First-principles data

When Te on P's site next to a vacancy of P in zinc-blende GaP in F-43m (charge +2, atom: Ga with 2 P at 2.41 Å, 1 Ga at 2.80 Å and 1 Te at 2.82 Å, 1.8 Å from the defect) is calculated with r²SCAN ΔSCF (remark: such values missed their lab check, which had only other elements; one k-point can split like atoms by about 0.3 eV), the Ga 2p binding energy shift with respect to the pristine bulk is 0.51 eV, the initial-state component of the gallium 2p XPS chemical shift, referenced to the defect-free host is 0.61 eV and the final-state relaxation contribution to the Ga 2p BE shift from the perfect-lattice value is -0.10 eV.
We ran PBE0-D3(BJ)/SMD//B3LYP-D4 with no outer waters on the aqueous-phase association [Ge(OH)₄] + C₆H₆O ⇌ [Ge(C₆H₅O)(OH)₃(H₂O)] (ligand, in any protonation state: phenolate) (remark: not checked against measurements, and ωB97M-V/SMD's mean absolute error on binding constants is 9.3 log units) and found that its logarithm of the equilibrium constant (log_10 K) at 25 °C is -7.6.
We ran HSE06 on r²SCAN geometries on a Zn atom (bonded to 5 O; 2.46 Å from the defect) at interstitial H (charge +1; as a hydroxyl; nearest metals Ga at 2.2 Å, Ga at 2.4 Å, Zn at 2.5 Å, In at 3.0 Å and In at 3.0 Å) in a-InGaZnO (In:Ga:Zn = 3:2:1) (remark: such values missed their lab check; a learned potential made the glass) and found that its ⁶⁷Zn C_Q is -11.4 MHz.
We ran r²SCAN on r²SCAN+rVV10 geometries on intact adsorbed CoCp(CO)2 on bare monoclinic HfO2(-111) (coverage 0.76 per nm²) and found that its adsorbate-induced vacuum level shift relative to the adsorbate-free surface is -0.26 eV.
We ran HISS + transition-state theory with a kT/h prefactor on a N3≡Si• dangling bond near the Si₃N₄/Al₀.₂₅Ga₀.₇₅N polar-face interfaces (1.0 Å into the amorphous Si3N4 from interface 2, the N face, (000-1), of Al0.25Ga0.75N against Si3N4, total charge 0, reaction: Si-H + HF → Si-F + H2) (remark: one path at one site in one model; not checked against measurements) and found that its log10 kf (kf in s⁻¹, ZPE-corrected) at 125 °C is -12.0, its log10 kf (kf in s⁻¹, ZPE-corrected) at 400 °C is -1.6, its log10 of the ZPE-corrected reverse rate constant in s⁻¹ at 125 °C is -11.5 and its log10 of the ZPE-corrected reverse rate constant in s⁻¹ at 400 °C is -1.3.
We ran PBEsol on r²SCAN+rVV10 geometries on perovskite KTaO3 ((111) film at -2% biaxial strain, space group R-3m, pseudocubic axes a ≤ b ≤ c) (remark: not checked against measurements) and found that its average a-axis dynamical effective charge of potassium is 1.15 e, its avg. K Born effective charge (BEC, bb component) is 1.15 e, its avg. K Born effective charge (BEC, cc component) is 1.15 e, its average a-axis dynamical effective charge of tantalum is 8.73 e, its avg. Ta Born effective charge (BEC, bb component) is 8.73 e and its avg. Ta Born effective charge (BEC, cc component) is 8.73 e.
When Au at an W site in a-Ni₅₅W₄₅ (unweighted average over sites) is calculated with PBEsol on r²SCAN geometries (remark: not checked against measurements; a learned potential made the glass; only 1 site gave a value), the substitution energy relative to bulk Au and bulk W is 0.67 eV.
When Ti at an Ru site in a-Ru₇₂B₂₈ (unweighted average over sites) is calculated with DFT (r2SCAN) (remark: this method missed its lab check; a learned potential made the glass; some hops differ from the host atom's; only 1 site gave a value; sites were chosen for an easy hop of the host's atom), the vacancy-mechanism activation energy referenced to Ru self-diffusion, ΔEm − Eb with Eb positive for attraction is -0.58 eV.
We ran PBEsol on r²SCAN geometries on Al at an Ti site in a-Ti₃₅Al₁₅N₅₀ (unweighted average over sites) (remark: not checked against measurements; a learned potential made the glass; sites were chosen for an easy hop of the host's atom) and found that its binding energy to a neighboring Ti vacancy (positive = attractive) is -0.01 eV and its vacancy-mechanism activation energy referenced to Ti self-diffusion, ΔEm − Eb with Eb positive for attraction is -0.37 eV.
When the intermediate in the aqueous cleavage of the Si-N bond of Si(OSi(OH)3)(OH)2-NHSiH3 (a cluster model of nitride with silica on it) by HF2⁻ with NH4⁺ (3 further explicit waters, etchant at 1 mol/L, its parts already together, associative path; at this point: adduct) is calculated with B3LYP-D4/C-PCM, the internuclear distance of the scissile Si–N bond to the leaving group is 2.027 Å, the new-bond length d(Si–F) is 1.714 Å and the angle subtended at the central atom by the added group and the leaving group is 175 °.
We ran hybrid DFT (HSE06) on F at an interstitial site paired with H at an interstitial site in α-GaN (N↑ − N↓ equivalent to 0 μB at q = +2 and 1 μB at q = +1) (remark: the same atoms are lower as another defect; it has rearranged away from the named sites; one vibration describes it poorly; from an extrapolated curve; such values missed their lab check) and found that its Huang–Rhys factor in charge state +2, starting from the geometry of charge state +1 is 55 and its Huang–Rhys factor in charge state +1, starting from the geometry of charge state +2 is 130.
We ran harmonic transition-state theory on optB88-vdW//rev-vdW-DF2 on the reaction CH2C* → CHC* + H* on Sc/Si-terminated ScSi(010) (axes c < a < b) (remark: the same calculation in rev-vdW-DF2 missed its lab check on barriers) and found that its log₁₀ of the forward rate constant kf (s⁻¹) at 200 °C is 4.7, its log₁₀ of the forward rate constant kf (s⁻¹) at 300 °C is 6.2, its log₁₀ of the forward rate constant kf (s⁻¹) at 400 °C is 7.2 and its base-10 logarithm of the per-site reverse rate constant in s⁻¹ at 300 °C and unit coverages is 5.7.
We ran rev-vdW-DF2 on an ordered monolayer of the alkyne C8H6 (Ge-H* + R-C≡CH → Ge-CH=CHR*, R = phenyl) on H/Ge(111) (1 ML, on-top sites) (surface density 3.61 molecules per nm², 2 in each cell) (remark: not checked against measurements) and found that its ΔE_rxn per molecule (vs uncoated surface + gas, negative if favourable) is -2.24 eV and its energy change per unit area on reaction of the gas with the uncoated surface (negative if energy is released) is -8.1 eV/nm².
When the gas-phase dissociation As(NH2)(OtBu)2⁺ → As(OtBu)2⁺ + NH2 is calculated with ωB97M-V//ωB97X-D3(BJ) (remark: not checked against measurements), the dissociation energy D_0 is 1.31 eV.
When an O atom (of a hydroxyl; neighbours Ga at 1.87 Å (which has 4 O), Zn at 2.01 Å (4 O), Zn at 2.19 Å (5 O); H at 1.027 Å; 1.03 Å from the defect) at interstitial H (charge -1; as a hydroxyl; nearest metals Ga at 2.4 Å, Zn at 2.5 Å, Zn at 2.5 Å, Ga at 2.6 Å and Ga at 2.7 Å) in amorphous oxide of Ga and Zn in the atomic ratio 5:1 is calculated with LAK ΔSCF on r²SCAN geometries (remark: a learned potential made the glass; metals trap two of the electrons; includes a lasting rearrangement of the glass; without the cell's charged background, about 0.2 eV higher per unit of positive charge), the oxygen 1s core-level binding energy minus its mean value in the film without defects is 1.09 eV.
When Ag diffusion in fcc Ir (bulk) is calculated with RPBE (remark: the same calculation in r2SCAN missed its lab check), the Q = E_f + Em (E_f = 0 if no defect must form) is 3.78 eV.
We ran ωB97X-D3(BJ) on the product complex of the gas-phase reaction MoH2Cp2 + SiH(NH2)3 → MoH3Cp + Si(NH2)3(cyclo[CHCHCHCHCH]) (singlet; second reactant: a molecular model of a hydride on nitride; surface modeled: silicon nitride) and found that its S_rel (298 K, 1 bar, separated reactants as zero) is -187.2 J/(mol K) and its Hirshfeld group charge Q of the atoms originating from the first reactant is 0.04 e.
We ran HSE06-D3(BJ)//r²SCAN+rVV10 on the reaction H(g) + F* → HF(g) (abstraction by a radical) at a surface C atom on otherwise H-covered diamond(001)-2×1 (a neighbouring C bears H, 1.01 nm² cell) (remark: r2SCAN+rVV10 missed its lab check on barriers) and found that its ΔE‡ (from the adsorbed state) is 1.09 eV, its apparent activation energy (TS relative to the separated reactants) is 1.07 eV, its reverse activation energy from the adsorbed products is 2.22 eV and its overall energy barrier including desorption (largest rise from any state to a later one) is 1.09 eV.
We ran RPBE on BeTe in F-43m (in shear on (111) along [-1-12], other stresses relaxed) (remark: the same calculation in r2SCAN missed its lab check) and found that its theoretical shear strength at the first true-stress peak is 9.69 GPa.
When the reaction Sc(MeCp)3* → Sc(MeCp)2* + (MeCp)* on Al/Sc-terminated Al3Sc(111) precovered with 2.0 (MeCp) per nm² (surface cell area 2.03 nm²) is calculated with harmonic transition-state theory on r²SCAN+rVV10//rev-vdW-DF2 (remark: the same calculation in rev-vdW-DF2 missed its lab check on clean surfaces' barriers; the surface itself rearranges; the barrier may be too high, as the path starts above the reactants' lowest state; the layer rearranges into a higher form than its reference, and a lower one may exist; no saddle, and the path may rise further; may be too fast, as any rise to the separated fragments isn't counted), the log₁₀ of the forward rate constant kf (s⁻¹) at 200 °C is 7.1, the log₁₀ of the forward rate constant kf (s⁻¹) at 300 °C is 8.0 and the log₁₀ of the forward rate constant kf (s⁻¹) at 400 °C is 8.6.
We ran DFT (LDA) on a symmetric Σ5 [001] tilt grain boundary on the (210) plane of CsCl-type NiAl containing Mn in place of Ni (5.45 solutes per nm² of boundary) (remark: the solute changed the boundary's structure) and found that its magnetic moment of the Mn impurity is 2.67 μ_B.
We ran DFT (r2SCAN) on an extra P atom in amorphous Ru70Ta30 (relaxed from the largest voids, mean over sites) (remark: this method missed its lab check; a learned potential made the glass; single hops understate the barrier to diffusion) and found that its minimum single-hop barrier is 1.12 eV.
We ran HSE06 ΔSCF on r²SCAN+rVV10 geometries on a C atom (in C2H5Ga; bonded to 3 H and C) of the adsorbed product of the step O-H* + O-GaEt2* → (O)2GaEt* + C2H6 (earlier: GaEt3 binds at O-H and loses Et as C2H6) on amorphous InGaZnO₄ surface at a coverage of 6.9 OH per nm² (adsorbate coverage of 0.86 per nm²) (remark: its lab check passed, but had no case like this; one small patch, and a learned potential made the glass; the surface is metastable, as it has a lower form; the product may have lower forms) and found that its binding energy Eb of the carbon 1s level with respect to the vacuum level of the surface without adsorbates (calibrated to one measured line) is 289.33 eV.
We ran rev-vdW-DF2//r²SCAN+rVV10 on CO2 adsorbed on Si(100)-(2×1), with one NH2 and one H on each dimer, and every NH2 on the same side of the row (coverage 0.85 per nm², reacted: 1 of its O on 1 Si, its C on 1 Si, inserted into a surface bond, and in the surface 1 Si-Si bond opened) (remark: not checked against measurements; other products may be lower) and found that its adsorption energy of the reacted state relative to the gas-phase molecule (negative if exothermic) is -0.65 eV.
We ran rev-vdW-DF2 on the band of the symmetric C-H stretch of CH3 bonded to N (2 modes per cell) at the reacting site after the step O-SiMe3* + Sn(NMe2)4 → O-Sn(NMe2)3* + SiMe3(NMe2) (earlier: SiMe3(NMe2) binds at O-H and loses NMe2 as HNMe2) on (101) surface of α-cristobalite SiO₂ with 4.9 Q³ silanols/nm² (cell area 1.6 nm²) (remark: the product may have lower forms) and found that its avg. bond length (stretching bonds) is 1.107 Å.
When a single Ga atom on free-standing monolayer 1H-MoS₂ doped with O at both S sites of one column (adatom binding site, substrate supercell of 81 atoms) is calculated with HSE06+rVV10 on r²SCAN+rVV10 geometries (remark: the spin state depends on the k-mesh), the highest occupied eigenvalue aligned to the electrostatic vacuum potential on the atom's side is -4.46 eV and the ε_LUMO relative to E_vac on the atom's side is -4.12 eV.
We ran DD-PBE0 on HSE06 geometries on C on O's site next to Cl on O's site in monoclinic ZrO2 in P21/c (charge -2, spin 1/2, on the O site with 4 Zr at a mean 2.21 Å and the O site with 3 Zr at a mean 2.09 Å, about C1 symmetry, nucleus: Zr with 7 O at 2.06 to 2.29 Å, 5.55 Å from the atom with the most spin) (remark: not checked against measurements) and found that its ⁹¹Zr quadrupole coupling constant CQ is -25.3 MHz.
We ran hybrid DFT (HSE06) on H at an interstitial site in amorphous In-Sn-Zn oxide (In:Sn:Zn = 4:1:1 at. ratio) (Fermi energy at EC, chemical potential set by ½H₂) (remark: a learned potential made the glass; not checked against measurements) and found that its sample-to-sample standard deviation of the lowest-energy-site formation energy, charge state +1 is 0.13 eV and its standard deviation of the per-sample minimum formation energy over sites for q = -1 (non-hydride configurations excluded at q = -1) is 0.19 eV.
We ran rev-vdW-DF2//r²SCAN+rVV10 on the removal of one surface atom as CBr4(g) on 4H-SiC(0001) with each top Si singly capped by H, 6.1 H per nm² of which are replaced by Br (0.98 nm² surface cell) (remark: not checked against measurements; an upper bound; on the hexagonally stacked one of this polytype's two terraces) and found that its minimum removal energy over the sites sampled, any ligands coming from the surface is 13.66 eV.
When Si–O bond breaking in SiF₃-OZr(OH)₃ (a cluster representing zirconium silicate) via H₃O⁺-assisted hydrolysis in water (associative pathway, 3 additional explicit waters, etchant concentration 1 mol/L) is calculated with ωB97M-V/SMD//B3LYP-D4 (remark: this method missed its lab check; the metal has fewer neighbors than in many solids, so may react far more easily than its film; the metal may hold too few waters; forms with a further bridge, which can be much lower, were left out), the largest free energy barrier at 25 °C measured from the reactants or any preceding minimum is 57.0 kJ/mol and the log10(k_Eyring/s⁻¹) per bond at 25 °C with 1 mol/L etchant is 2.8.
We ran RPBE on r²SCAN geometries on interstitial Cr in W2C in P-31m (remark: not checked against measurements) and found that its dissolution energy of Cr, referenced to bulk Cr is 4.12 eV.
We ran r²SCAN on HSE06 geometries on F on O's site next to La on Zr's site in HfZrO4 in Pc (polar orthorhombic phase, Hf and Zr in alternate (001) planes, charge -1, spin 1/2, on the O site with 1 Hf and 2 Zr at a mean 2.11 Å, about C1 symmetry, nucleus: Zr with 6 O at 2.11 to 2.42 Å and 1 F at 2.17 Å, with the most spin) (remark: hardly checked against measurements for such a metal; this charge is never the stable one; much of the isotropic part may be the PAW potential's error; the isotropic part is numerically unsure by about 3 MHz; the orbital term is left out, and may be large; the isotropic part lacks core polarization; in a test radical the isotropic part was over 25% off the all-electron value) and found that its ⁹¹Zr Fermi contact term A_iso is 72.2 MHz.